DFT results

monazite-type SrSeO<sub>4</sub>, (001) surface plane, 10.4 Å thick film by LAK => electron affinity 3.13 eV
CsSnF<sub>3</sub> (Pnma), (010) surface plane, 4.5 Å thick film by DFT-PBEsol => electron affinity 1.19 eV
In2HfCl2Br4 (C2/m), (001) surface, 17.9 Å film by DFT-PBEsol => electron affinity 3.74 eV
CdZn<sub>2</sub>Se<sub>3</sub> (P2<sub>1</sub>/m), 2D form, 1L by r²SCAN+D3(BJ) => electron affinity 3.68 eV
RbAgI<sub>2</sub> (I-4m2), (100) surface plane, 9.0 Å thick film by DFT-PBEsol => electron affinity 2.94 eV
CaAuBiSe<sub>3</sub> (P2<sub>1</sub>/m), (010) surface plane, 8.1 Å thick film by PBEsol+D3 => electron affinity 3.85 eV
ordered Sb<sub>2</sub>S<sub>1.5</sub>Se<sub>1.5</sub> (Pmc2<sub>1</sub>), 2D form, 2-layer stack by HSE06@PBE (remark: doubtful) => electron affinity 4.22 eV
CdSnS2 (P63mc), (10-10) surface, 14.1 Å film by hybrid DFT (HSE06) (remark: doubtful: the cells may differ in a second way, such as a distortion that only some of them made, so their differences needn't come from the stated change) => electron affinity 3.56 eV
ordered Mg<sub>0.4</sub>Cd<sub>0.6</sub>Se<sub>0.6</sub>Te<sub>0.4</sub> (R3m), (11-20) surface plane, 6.6 Å thick film by HISS => electron affinity 3.46 eV
ordered Hf<sub>0.6</sub>Ti<sub>0.4</sub>S<sub>2</sub> (C2/m), 2D form, 1L by DFT (LDA) => electron affinity 5.89 eV
NaTl<sub>2</sub>AlF<sub>6</sub> (Fm-3m), (110) surface plane, 8.8 Å thick film by HSEsol+SOC => electron affinity 2.64 eV
VPtSSe<sub>3</sub> (Cm), 2D form, 2-layer stack by r²SCAN+D3(BJ) (remark: doubtful) => electron affinity 4.93 eV
GaPbIO<sub>6</sub> (P312), (11-20) surface plane, 10.3 Å thick film by optPBE-vdW => electron affinity 5.18 eV
ordered In<sub>0.6</sub>Ga<sub>0.4</sub>As<sub>0.8</sub>Sb<sub>0.2</sub> (Cm), (010) surface plane, 6.4 Å thick film by DFT (r2SCAN) => electron affinity 4.50 eV
HfSn2S3Se3 (R3), sheet, 2 layers by rVV10 (remark: doubtful) => electron affinity 5.79 eV
CuHgInTe<sub>3</sub> (Cm), (010) surface plane, 11.1 Å thick film by DFT (r2SCAN) => electron affinity 4.05 eV
Ba<sub>2</sub>Ca<sub>2</sub>SbBiS (I4mm), (100) surface plane, 5.2 Å thick film by mBEEF => electron affinity 1.89 eV
Na<sub>2</sub>CdGeO<sub>4</sub> (I-4), (100) surface plane, 5.1 Å thick film by DFT (r2SCAN) => electron affinity 2.79 eV
BeZnTe<sub>2</sub> (I-42d), (110) surface plane, 8.3 Å thick film by hybrid DFT (HSE06) => electron affinity 3.00 eV
SrLaAgSTe<sub>2</sub> (Cmcm), (010) surface plane, 14.4 Å thick film by WC => electron affinity 2.31 eV
ordered ZnSe<sub>0.6</sub>Te<sub>0.4</sub> (R3m), (11-20) surface plane, 4.1 Å thick film by hybrid DFT (HSE06) => electron affinity 2.89 eV
InGa4P5 (R3m), (11-20) surface, 5.9 Å film by hybrid DFT (HSE06) => electron affinity 4.69 eV
NaPSe<sub>3</sub> (C2/m), (010) surface plane, 15.3 Å thick film by optB88-vdW => electron affinity 3.23 eV
alpha-Ti<sub>2</sub>O<sub>3</sub>, (11-20) surface plane, 10.1 Å thick film by r²SCAN+D3(BJ) => electron affinity 3.76 eV
ordered Hf<sub>0.75</sub>Ti<sub>0.25</sub>Se<sub>2</sub> (P2/m), 2D form, 2-layer stack by rVV10 => electron affinity 5.41 eV
CsHS (I4/m), (101) surface plane, 18.0 Å thick film by hybrid DFT (HSE06) => electron affinity 0.92 eV
TlGaSe<sub>2</sub> (I4/mcm), (100) surface plane, 8.0 Å thick film by DFT (r2SCAN) => electron affinity 4.90 eV
KCuO<sub>2</sub>, (100) surface slab, roughly 9 Å in thickness, outermost K sites occupied by Rb by HISS => electron affinity 2.07 eV
Cs₂ThI₆ (P3̄m1), (0001) surface, 6.8-Å-thick slab by r²SCAN+D4 => electron affinity 2.60 eV
NaSnF<sub>2</sub>Cl (P2<sub>1</sub>/m), (001) surface plane, 7.7 Å thick film by vdW-DF3-opt2 => electron affinity 2.66 eV
AgP2VS6, Mg substituting for P in a sheet, 1 in 4 by N12-SX (remark: not the ground state; doubtful) => electron affinity 5.50 eV
In5P2As3 (C2), (100) surface, 14.2 Å film by HISS => electron affinity 3.54 eV